monoclinic ZrO2 [P2_1/c], Cl_O–Nb_Zr, charge 0, spin 1, on the O site with 3 Zr at a mean 2.09 Å, about C1 symmetry, nucleus: O with 1 Nb at 2.11 Å and 3 Zr at 2.14 to 2.26 Å, 2.11 Å from the atom with the most spin
functional: r2SCAN on HSE06 geometries
quadrupolar coupling constant χ of oxygen-17: -0.96 MHz
net unpaired spin inside the atomic Voronoi polyhedron: 0.080 electrons

beta-Ga2O3, Be_Ga–C_O, charge 0, spin 1/2, on the Ga site with 4 O at a mean 1.84 Å and the O site with 3 Ga at a mean 1.87 Å, about C1 symmetry, nucleus: O with 1 C at 1.47 Å and 3 Ga at 1.99 to 2.23 Å, 1.47 Å from the atom with the most spin
functional: r2SCAN on HSE06 geometries
remark: this charge is never the stable one
quadrupolar coupling constant χ of oxygen-17: -6.63 MHz
net unpaired spin inside the atomic Voronoi polyhedron: 0.052 electrons